Computed values

* LiCaBO3 (Pbca, #61): r²SCAN + spin-orbit coupling r2SCAN gap with the coupling 5.96 eV
* HfZrIr2As2 (Pm): r²SCAN formation energy -1.03 eV/atom
* Mn2Fe3Al4 (P-3m1, #164): r²SCAN site moments (Mn) 3.29 μB
* Mg2InUS6 (R3, #146): r²SCAN electron mass (in the ab plane) 1.9 m_e, electron mass (along c) 1.2 m_e
* Au2InAsSe4 (P1, #1): r²SCAN+rVV10 elastic constant (C44) 17.0 GPa, elastic constant (C55) 15.2 GPa, elastic constant (C66) 20.1 GPa, elastic constant (C14) -3.2 GPa, elastic constant (C15) -3.8 GPa, elastic constant (C16) -4.3 GPa
* Rb2PbSeS (P21/m, #11): r²SCAN+rVV10 energy above hull 16 meV/atom, cohesive energy 3.15 eV/atom, density 4.22 g/cm³, formation energy with spin-orbit coupling -1.019 eV/atom
* Ag2CrTi2S6 (C2/m, #12): HSE06 theoretical band gap 1.15 eV
* BaMgSn (Pnma, #62): HSE06 theoretical band gap 0.21 eV